{"compound": "non-crystalline InGaZnO4 formed by cooling at 3 kelvin per picosecond", "system": "O atom (neighbours Ga at 1.79 Å (which has 3 O), In at 2.14 Å (5 O), In at 2.25 Å (6 O); 1.99 Å from the defect) at an O vacancy (charge +2; the missing O was bonded to 1 In and 2 Ga; nearest metals Ga at 2.2 Å, In at 2.5 Å, Ga at 2.7 Å, Ga at 3.2 Å and In at 3.7 Å)", "method": "LAK on r²SCAN geometries", "remark": "such values missed their lab check; a learned potential made the glass; includes a lasting rearrangement of the glass", "NQCC C_Q for ¹⁷O [MHz]": 5.40, "quadrupolar asymmetry parameter ηQ": 0.40}
{"compound": "amorphous indium-gallium oxide (2:1 In:Ga)", "system": "O atom (bonded to 1 In and 2 Ga; 3.76 Å from the defect) at interstitial H (charge -1; as a hydroxyl; nearest metals Ga at 2.4 Å, In at 2.6 Å, In at 2.6 Å, Ga at 2.8 Å and In at 2.9 Å)", "method": "HSE06 on r²SCAN geometries", "remark": "such values missed their lab check; a learned potential made the glass; metals trap two of the electrons, and in HSE06 such forms are almost never as stable as charge +1", "NQCC C_Q for ¹⁷O [MHz]": 5.58}
{"compound": "amorphous In-Ga-Zn oxide (In:Ga:Zn = 3:1:2)", "system": "O atom (bonded to 1 In, 1 Ga and 2 Zn at 1.89 to 2.34 Å), defect-free, quenched sample 7", "method": "r²SCAN", "remark": "such values missed their lab check; a learned potential made the glass; the sign means little, as η is near 1", "NQCC C_Q for ¹⁷O [MHz]": 2.10, "quadrupolar asymmetry parameter ηQ": 0.96}